{"compound": "ScInGa2O6", "space_group": "R3", "method": "r²SCAN", "lattice constant a [Å]": 5.224, "lattice constant c [Å]": 13.81}